DFT results

(SF$_{6}$)(F$_{2}$) (space group No. 2), (01$\bar{2}$) face; r²SCAN+rVV10; surface energy σ: 0.09 J m⁻²
NbMn (space group No. 221), (211) face, spin polarisation off; r2SCAN; surface energy σ: 3.17 J m⁻²
La$_{4}$Sc$_{4}$AsSe$_{10}$Br (space group No. 1), (10$\bar{1}$) face; r2SCAN; surface energy σ: 0.57 J m⁻²
VNiB3 (space group Cmcm), (131) surface; r2SCAN; surface energy σ: 2.06 J m⁻²